cubic boron nitride, $\mathrm{O_{N}}$-$\mathrm{V_{B}}$, charge state -2, C_3v symmetry by RPBE at r²SCAN's lattice → ⟨d(O–B)⟩ over 3 B neighbors of the defect O 1.523 Å